{"compound": "α-cristobalite SiO2(101) slab bearing 4.9 single silanols (≡Si-OH) per square nanometer of surface", "system": "band of the antisymmetric deformation of CH3 bonded to N (12 modes per cell) at the reacting site after the step O-H* + Mo(NMe2)4 → O-Mo(NMe2)3* + HNMe2, in-plane cell area of 1.6 nm²", "method": "PBEsol", "remark": "not checked against measurements; the product may have lower forms; rough, from few k-points", "IIR per cell (in-plane, x + y) [km/mol]": 72}